Computed values

formula & method & result \\
\hline
InSe(0001) [P$\bar{6}$m2] grown on CaGa$_2$As$_2$(20$\bar{2}$5) & r2SCAN+rVV10 with HSE06 band edges & valence-band offset (InSe minus CaGa$_2$As$_2$) -1.48 eV; conduction-band offset (InSe minus CaGa$_2$As$_2$) -0.78 eV \\
c-BN(110) grown on Li$_2$CeN$_2$(10$\bar{1}$1) & r2SCAN+rVV10 with HSE06 band edges & valence-band offset (BN minus Li$_2$CeN$_2$) -1.51 eV; conduction-band offset (BN minus Li$_2$CeN$_2$) 1.61 eV \\